First-principles data

vdW-DF3-opt2 predicts that the (110) surface plane of orthorhombic Cd2SnO4 (9.7 Å film) has an E_vac − E_VBM of 5.44 eV.

HISS predicts that the (010) surface plane of monoclinic In4AlP2As3 [Cm, monoclinic] (6.3 Å film) has an E_vac − E_VBM of 5.81 eV.

HSE06 hybrid DFT predicts that the (010) surface plane of monoclinic BeZnS2 [Cm, monoclinic] (7.2 Å film) has an E_vac − E_VBM of 6.98 eV.

DFT-LDA gives the (010) surface plane of orthorhombic Cs2AgVS4 [Fddd, orthorhombic] (7.0 Å film) an E_vac − E_VBM of 4.40 eV.

optB86b-vdW gives the (100) surface plane of tetragonal Tl2ZnF4 [I4/mmm, tetragonal] (10.3 Å film) an E_vac − E_VBM of 6.27 eV.

HSE06 hybrid DFT gives the (100) surface plane of orthorhombic NaCaClBr2 [Cmcm, orthorhombic] (6.2 Å film) an E_vac − E_VBM of 6.44 eV.

HSE03 predicts that a two-dimensional crystal of rhombohedral ScGeBiTe4 [R3m, rhombohedral] (1 layer) (remark: doubtful) has an E_vac − E_VBM of 6.08 eV.

r2SCAN meta-GGA predicts that the (001) surface plane of monoclinic AgBO2 [C2/c, monoclinic] (7.6 Å film) has an E_vac − E_VBM of 6.55 eV.

v2-sregTM gives the (100) surface plane of tetragonal ordered Rb0.5Li0.5Cl [P4/nmm, tetragonal] (11.8 Å film) an E_vac − E_VBM of 6.57 eV.

r2SCAN meta-GGA predicts that the (010) surface of AgAlS2 [Pna21] (3.9 Å film) has an E_vac − E_VBM of 6.56 eV.

HSE03 predicts that the Te_P defect in a sheet of RhPCl2 (1 in 9) (remark: doubtful) has an E_vac − E_VBM of 6.07 eV.

r2SCAN meta-GGA predicts that the (010) surface plane of monoclinic FeSeS [P2_1/c, monoclinic] (5.5 Å film) has an E_vac − E_VBM of 5.22 eV.